Calculated properties

Crystal, Space group, Case, Method, Remark, E_vac − E_VBM [eV]
TlGeTe2, P21/c, (011) surface, r²SCAN+rVV10, -, 4.7
monoclinic LiPr2FeO6 (lithium praseodymium iron oxide), P21/c, (0 1 1)-oriented surface, DFT-r2SCAN, 4f levels left out, 4.9
Tl2GaGe2Si2BO12, I41, (100) surface, DFT-r2SCAN, -, 6.8
(1 1 -1)-oriented monoclinic YSbO4 surface, P2/c, -, DFT-r2SCAN, -, 7.1
(1 0 0)-oriented tetragonal LiHgAsS4 surface, I-4, -, r²SCAN+rVV10, -, 6.0
cubic Sr2HgGe (strontium mercury germanide), Fm-3m, (1 1 1)-oriented surface, DFT-r2SCAN, -, 2.6
cubic SrThAs2 (strontium thorium arsenide), Fd-3m, (1 0 0)-oriented surface, r²SCAN+rVV10, -, 4.1
(0 0 1)-oriented monoclinic Cs3Sc(BO3)2 surface, P21, -, DFT-r2SCAN, -, 3.6